Simulation summary

[transition-state theory on r²SCAN+rVV10] bare (100) face of TiN, reaction C2H3O2* + H2 → AcOH + H* at a full inhibitor layer of acetic acid (bound by AcOH → C2H3O2* + ½ H2; 5.6 per nm²), 1.78 nm² cell, gas at 10 Pa (remark: this method missed its lab check on layers' densities and losses; a lower path may exist; the saddle may be that of another motion; the top comes before the co-reactant splits): log10 of net reaction events per site per second at 150 °C, disregarding competing reactions = -27.1, log10 of net reaction events per site per second at 250 °C, disregarding competing reactions = -20.5, log10 of net reaction events per site per second at 350 °C, disregarding competing reactions = -16.0, log10 of net reaction events per site per second at 450 °C, disregarding competing reactions = -12.8
[transition-state theory on HSE06-D3(BJ)//r²SCAN+rVV10] OH-terminated wurtzite ZnO(0001) with a bridging hydroxyl density of 5.6 nm⁻², reaction O-H* + Hf(NMe2)4 → O-Hf(NMe2)3* + HNMe2 (Hf(NMe2)4 = tetrakis(dimethylamido)hafnium) at a full inhibitor layer of aniline (bound by aniline + OH* → C6H6N* + H2O; 4.9 per nm²), less one molecule per cell,, 1.44 nm² cell, gas at 10 Pa (remark: not checked against measurements; from a constrained structure, not a true saddle; its electronic state is in doubt; the final products' energy is unknown; the polar slab has an unscreened field; with estimated vibrations): log10 of net reaction events per site per second at 150 °C, disregarding competing reactions = -47.3, log10 of net reaction events per site per second at 250 °C, disregarding competing reactions = -39.7, log10 of net reaction events per site per second at 350 °C, disregarding competing reactions = -34.5
[transition-state theory on optB88-vdW//r²SCAN+rVV10] clean W(110), reaction HfI4 → HfI3* + I* at a full inhibitor layer of aniline (bound by aniline → C6H6N* + ½ H2; 2.7 per nm²), 1.48 nm² cell, gas at 10 Pa (remark: not checked against measurements; a higher saddle may lie on the way; the product can fall back, so it assumes a further step that takes 1 s; with estimated vibrations): log10 of net reaction events per site per second at 150 °C, disregarding competing reactions = 0.9, log10 of net reaction events per site per second at 250 °C, disregarding competing reactions = -2.0, log10 of net reaction events per site per second at 350 °C, disregarding competing reactions = -4.0
[transition-state theory on rev-vdW-DF2//r²SCAN+rVV10] clean Ru(0001), reaction Hf(NMe2)4 → Hf(NMe2)3* + NMe2* (Hf(NMe2)4 = tetrakis(dimethylamido)hafnium) at a full inhibitor layer of phenol (bound by phenol → C6H5O* + ½ H2; 2.5 per nm²), 1.57 nm² cell, gas at 10 Pa (remark: not checked against measurements; from a constrained structure, not a true saddle; the inhibitors move aside, over an unknown barrier; with estimated vibrations): log10 of net reaction events per site per second at 150 °C, disregarding competing reactions = -19.9, log10 of net reaction events per site per second at 250 °C, disregarding competing reactions = -17.4, log10 of net reaction events per site per second at 350 °C, disregarding competing reactions = -15.6
[transition-state theory on r²SCAN+rVV10] bare Cu(111), reaction Ru(PhEt)(Et-chd) → Ru(PhEt)* + Et-chd* (Ru(PhEt)(Et-chd) = (1-ethyl-1,4-cyclohexadiene)(ethylbenzene)ruthenium) at a full inhibitor layer of acetylacetone (enol) (bound by Hacac → C5H7O2* + ½ H2; 2.7 per nm²), less one molecule per cell,, 1.48 nm² cell, gas at 10 Pa (remark: not checked against measurements; a by-product's leaving isn't counted; a spectator ligand has slipped on or left its metal; from a constrained structure, not a true saddle; the inhibitors move aside, over an unknown barrier; the product can fall back, so it assumes a further step that takes 1 s; the top may be a constrained point on the way into the layer; with estimated vibrations): log10 of net reaction events per site per second at 150 °C, disregarding competing reactions = -13.9, log10 of net reaction events per site per second at 250 °C, disregarding competing reactions = -13.6, log10 of net reaction events per site per second at 350 °C, disregarding competing reactions = -13.4
[transition-state theory on rev-vdW-DF2//r²SCAN+rVV10] methyl-terminated amorphous SiO2 with residual OH (2.8 Si-CH3 and 1.4 OH per nm²), a model of SiOCH, reaction O-H* + Cu(hfac)2 → O-Cu(hfac)* + Hhfac (Cu(hfac)2 = bis(hexafluoroacetylacetonato)copper) at a full inhibitor layer of (dimethylamino)trimethylsilane (bound by SiMe3(NMe2) + H* → SiC3H9* + C2H7N; 0.7 per nm²), 1.45 nm² cell, gas at 10 Pa (remark: not checked against measurements; crowded by its periodic images; no saddle was found; one patch of a glass that a learned potential made; the products lie above the transition state; the slab may have a lower form; with estimated vibrations): log10 of net reaction events per site per second at 150 °C, disregarding competing reactions = -10.0, log10 of net reaction events per site per second at 250 °C, disregarding competing reactions = -7.5, log10 of net reaction events per site per second at 350 °C, disregarding competing reactions = -5.9
[transition-state theory on optB88-vdW//r²SCAN+rVV10] amorphous Al2O3 surface bearing 7.2 OH groups per nm², reaction [C8H11O2Si]* + Mo(CO)6 → [C8H11O2Si]Mo(CO)5* + CO at a full inhibitor layer of trimethoxy(phenyl)silane (bound by SiPh(OMe)3 + H* → SiC8H11O2* + CH4O; 1.8 per nm²), less one molecule per cell,, 1.11 nm² cell, gas at 10 Pa (remark: not checked against measurements; one patch of a glass that a learned potential made; the slab has a lower form; with estimated vibrations): log10 of net reaction events per site per second at 150 °C, disregarding competing reactions = -6.9, log10 of net reaction events per site per second at 250 °C, disregarding competing reactions = -5.7, log10 of net reaction events per site per second at 350 °C, disregarding competing reactions = -4.8
[transition-state theory on HSE06-D3(BJ)//r²SCAN+rVV10] hydroxylated monoclinic ZrO2(-111) with 4.5 bridging OH nm⁻², reaction Zr(NMe2)4 → Zr(NMe2)4* (between the inhibitors; Zr(NMe2)4 = tetrakis(dimethylamido)zirconium) at a full inhibitor layer of butanethiol (bound by BuSH + OH* → C4H9S* + H2O; 3.0 per nm²), less one molecule per cell,, 1.33 nm² cell, gas at 10 Pa (remark: not checked against measurements; a lower path may exist; from a constrained structure, not a true saddle; the product can fall back, so it assumes a further step that takes 1 s; the top may be a constrained point on the way into the layer; with estimated vibrations): log10 of net reaction events per site per second at 150 °C, disregarding competing reactions = 1.9, log10 of net reaction events per site per second at 250 °C, disregarding competing reactions = -2.5, log10 of net reaction events per site per second at 350 °C, disregarding competing reactions = -5.5
[transition-state theory on HSE06-D3(BJ)//r²SCAN+rVV10] Cu2O(100) with 5.6 bridging OH/nm² (model of native copper oxide), reaction O-H* + MoO2(acac)2 → O-MoO2(acac)* + Hacac (MoO2(acac)2 = bis(acetylacetonato)dioxomolybdenum), 1.43 nm² cell, gas at 10 Pa (remark: r2SCAN+rVV10 missed its lab check on sticking probabilities; a lower path may exist; a structure isn't fully relaxed; crowded by its periodic images; its electronic state is in doubt; the saddle covers only part of the step): log10 of net reaction events per site per second at 150 °C, disregarding competing reactions = 4.2, log10 of net reaction events per site per second at 250 °C, disregarding competing reactions = 4.1, log10 of net reaction events per site per second at 350 °C, disregarding competing reactions = 3.7, log10 of net reaction events per site per second at 450 °C, disregarding competing reactions = 2.9
[transition-state theory on optB88-vdW//r²SCAN+rVV10] Ru(0001) surface covered by disordered RuO2 with 3.8 OH/nm² (Ru native-oxide model), reaction Hf(NMe2)4 → C8H23HfN4* + H* (by C-H scission; Hf(NMe2)4 = tetrakis(dimethylamido)hafnium) at a full inhibitor layer of bis(dimethylamino)dimethylsilane (bound by SiMe2(NMe2)2 + H* → SiC4H12N* + C2H7N; 1.9 per nm²), 1.57 nm² cell, gas at 10 Pa (remark: not checked against measurements; its electronic state is in doubt; one patch of a glass that a learned potential made; with estimated vibrations): log10 of net reaction events per site per second at 150 °C, disregarding competing reactions = -4.6, log10 of net reaction events per site per second at 250 °C, disregarding competing reactions = -4.7, log10 of net reaction events per site per second at 350 °C, disregarding competing reactions = -4.8
[transition-state theory on optB88-vdW//r²SCAN+rVV10] amorphous Si2N2O surface terminated with 1.7 NH2, 3.4 OH and 3.4 NH groups per nm², reaction O-[C3H9Si]* + Hf(NMe2)4 → O-Hf(NMe2)3* + [C3H9Si]NMe2 (Hf(NMe2)4 = tetrakis(dimethylamido)hafnium) at a full inhibitor layer of (dimethylamino)trimethylsilane (bound by SiMe3(NMe2) + H* → SiC3H9* + C2H7N; 2.5 per nm²), 1.18 nm² cell, gas at 10 Pa (remark: not checked against measurements; an unconfirmed saddle; its edge-sharing tetrahedra may be unusually reactive; one patch of a glass that a learned potential made; the slab has a lower form; with estimated vibrations): log10 of net reaction events per site per second at 150 °C, disregarding competing reactions = -31.4, log10 of net reaction events per site per second at 250 °C, disregarding competing reactions = -27.2, log10 of net reaction events per site per second at 350 °C, disregarding competing reactions = -24.3
[transition-state theory on HSE06-D3(BJ)//r²SCAN+rVV10] non-crystalline Si3N4 with 4.3 surface NH2 and 4.3 surface NH per square nanometer, reaction N-H* + MoCl5 → N-MoCl4* + HCl at a full inhibitor layer of phenol (bound by phenol → C6H5O* + H*; 1.7 per nm²), less one molecule per cell,, 1.16 nm² cell, gas at 10 Pa (remark: not checked against measurements; its edge-sharing tetrahedra may be unusually reactive; its electronic state is in doubt; one patch of a glass that a learned potential made; the slab has a lower form; with estimated vibrations): log10 of net reaction events per site per second at 250 °C, disregarding competing reactions = 4.1, log10 of net reaction events per site per second at 400 °C, disregarding competing reactions = 4.1, log10 of net reaction events per site per second at 550 °C, disregarding competing reactions = 3.9
[transition-state theory on rev-vdW-DF2//r²SCAN+rVV10] amorphous HfO2 surface bearing 6.7 OH groups per nm², reaction O-H* + SiCl4 → O-SiCl3* + HCl, 1.19 nm² cell, gas at 10 Pa (remark: this method missed its lab check on sticking probabilities; a lower path may exist; an adduct forms first, over the path's highest saddle; one patch of a glass that a learned potential made; the saddle may be that of another motion): log10 of net reaction events per site per second at 150 °C, disregarding competing reactions = -0.7, log10 of net reaction events per site per second at 250 °C, disregarding competing reactions = -0.5, log10 of net reaction events per site per second at 350 °C, disregarding competing reactions = -0.3, log10 of net reaction events per site per second at 450 °C, disregarding competing reactions = -0.1
[transition-state theory on optB88-vdW//r²SCAN+rVV10] model native oxide of Mo: a-MoO3, 4.1 OH nm⁻², reaction Ru(tmm)(CO)3 → Ru(tmm)(CO)2* + CO (Ru(tmm)(CO)3 = tricarbonyl(trimethylenemethane)ruthenium) at a full inhibitor layer of aniline (bound by aniline + OH* → C6H6N* + H2O; 2.7 per nm²), less one molecule per cell,, 1.46 nm² cell, gas at 10 Pa (remark: not checked against measurements; a structure isn't fully relaxed; from a constrained structure, not a true saddle; one patch of a glass that a learned potential made; with estimated vibrations): log10 of net reaction events per site per second at 150 °C, disregarding competing reactions = -9.9, log10 of net reaction events per site per second at 250 °C, disregarding competing reactions = -7.8, log10 of net reaction events per site per second at 350 °C, disregarding competing reactions = -6.4
[transition-state theory on optB88-vdW//r²SCAN+rVV10] Mo(110), with half a layer of O in threefold hollows (2×1), reaction MoCl5 → MoCl4* + Cl* at a full inhibitor layer of (dimethylamino)trimethylsilane (bound by SiMe3(NMe2) → SiC3H9* + C2H6N*; 1.1 per nm²), 1.82 nm² cell, gas at 10 Pa (remark: not checked against measurements; an upper limit; other bonds change too; the inhibitors move aside, over an unknown barrier; with estimated vibrations): log10 of net reaction events per site per second at 250 °C, disregarding competing reactions = 4.1, log10 of net reaction events per site per second at 400 °C, disregarding competing reactions = 4.1, log10 of net reaction events per site per second at 550 °C, disregarding competing reactions = 3.3
[transition-state theory on rev-vdW-DF2//r²SCAN+rVV10] amorphous Ta2O5 surface bearing 4.7 OH groups per nm², reaction O-H* + Ru(PhEt)(Et-chd) → O-Ru(PhEt)(Et-chd·H)* (Ru(PhEt)(Et-chd) = (1-ethyl-1,4-cyclohexadiene)(ethylbenzene)ruthenium), 1.27 nm² cell, gas at 10 Pa (remark: this method missed its lab check on sticking probabilities; a lower path may exist; a structure isn't fully relaxed; one patch of a glass that a learned potential made; the path runs on past a lower product; the product can fall back, so it assumes a further step that takes 1 s; the slab has a lower form): log10 of net reaction events per site per second at 150 °C, disregarding competing reactions = -10.0, log10 of net reaction events per site per second at 250 °C, disregarding competing reactions = -11.2, log10 of net reaction events per site per second at 350 °C, disregarding competing reactions = -12.0, log10 of net reaction events per site per second at 450 °C, disregarding competing reactions = -12.6